Computed values

At the r2SCAN+rVV10 level, a surface Ir atom (bonded to 9 Ir, and to Cl and Mo of the adsorbate; 0.1 Å above the adsorbate-free surface's top heavy atom; one of 2 alike) beside intact adsorbed MoCl5 on bare Ir(111) surface (surface coverage 0.98 nm⁻²) (remark: may be in another magnetic state) shows a shortest Ir-Ir bond distance of 2.70 Å, a length of the longest iridium–iridium bond of 2.79 Å, a d(Ir–Cl_ads) of 2.39 Å and a d(Ir–Mo_ads) of 2.83 Å.